Calculated properties

two-atom system of uncharged Nb and Ir in free space, lowest-lying state found, unrestricted orbitals by scalar-relativistic ωB97M-V (remark: unlike r2SCAN's) => net number of unpaired electrons at 0.35 Å 2, net number of unpaired electrons at 0.6 Å 2, net number of unpaired electrons at 1.2 Å 2